According to SevenNet-l3i5 (machine-learned potential), orthorhombic C3 Si2 Sn1 (Cmc2_1) has a ΔH_f of 0.14 eV atom⁻¹.